* rocksalt-structured AlN with substitutional Dy at a cation fraction of 16.7%, fully relaxed, single Al40Dy8N48 SQS: HSE06 on r2SCAN+rVV10 geometries (remark: this method missed its lab check; 4f levels left out) computed energy band gap (counting any defect levels) 3.2 eV
* short-circuited ZrB2(0001)/Hf0.5Zr0.5O2(001)/ZrB2(0001) capacitor with a polar Pca2_1 film and Zr-terminated electrodes, 8 cation planes in the ordered alloy film, lattice mismatch taken up by straining the AlB2-type ZrB2, sharp-interface monodomain model, polarization relative to the cubic fluorite parent: LDA on r2SCAN+rVV10 geometries (remark: the same calculation in r2SCAN+rVV10 missed its lab check; includes any change in the interface's bonding) ΔΦB for electrons (P away from electrode − P toward electrode) 0.31 eV